Ir8Rh, (100) film, about 8 Å thick ({110} on the underlying cubic axes)
functional: vdW-DF-cx
work function: 5.1 eV

ZnCd3Se4 in P-43m, V substituting for Zn, 1 in 4
functional: DFT (r2SCAN)
net spin moment of the cell: 2.928 μB
largest spin moment on one atom: 2.467 μB

CuBC₄N₄ in P-43m, no. 215, Nb_Cu center, 1 in 4
functional: r²SCAN+D3(BJ)
substitution energy: 1.2 eV

Cu₇Ag in P4/mmm, no. 123, (110) surface plane, 5.5 Å film
functional: DFT (r2SCAN)
mean distance to the nearest neighbour: 2.483 Å
distance between the film's outermost nuclei: 4.136 Å
shortest distance between two atoms: 2.437 Å

SnIn₂La in P4/mmm, no. 123
functional: v2-sregTM
density of states within about 0.4 eV of the Fermi level: 0.509 states/eV per atom

BiNa₂SbO₄ in C2, no. 5, Cl_O center (3-fold site), 1 in 16
functional: SevenNet-0 (machine-learned potential)
substitution energy: 0.7 eV

GaNiPd in P4/nmm, no. 129
functional: hybrid DFT (HSE06)
density of states within about 0.4 eV of the Fermi level: 0.367 states/eV per atom

Cu₂Sb₃ in R-3c, no. 167, (10-11) surface plane, 14.0 Å film
functional: DFT (PBEsol)
mean distance to the nearest neighbour: 2.550 Å
distance between the film's outermost nuclei: 12.35 Å
shortest distance between two atoms: 2.490 Å

Al₂ZnAu₂ in Pmmn, no. 59
functional: optB88-vdW
density of states within about 0.2 eV of the Fermi level: 0.230 states/eV per atom

HgK₂Cs₂Sb₂ in R-3m, no. 166, (11-20) surface plane, 15.2 Å film
functional: DFT (r2SCAN)
ionization energy: 2.9 eV

Sc3IrO in R-3c, (10-10) surface, 7.0 Å film
functional: r²SCAN+D3(BJ)-ATM
work function: 3.1 eV

ZrHf₄Se₆Te₄ in P3m1, no. 156, As_Te center (site 2 of 4), 1 in 12
functional: DFT (LDA)
density of states within about 0.4 eV of the Fermi level: 0.238 states/eV per atom

Ga₄NPAs₂ in P-4m2, no. 115, Se_As center, 1 in 8
functional: DFT (r2SCAN)
lattice constant a: 3.786 Å
lattice constant c: 10.59 Å
mean distance from the doped site to its 4 nearest neighbours: 2.497 Å
change in volume per atom: 0.858 %

HfP₂O₆F₂ in P-3m1, no. 164, nanosheet, 2 layers
functional: HISS+SOC
ionization energy: 10.0 eV

Zr3RuZn2 in P4/mmm
functional: hybrid DFT (HSE06)
computed band gap: 0.0 eV

AlAgSTe in I2₁2₁2₁, no. 24, Br_Te center, 1 in 8
functional: DFT (PBEsol)
substitution energy: 0.3 eV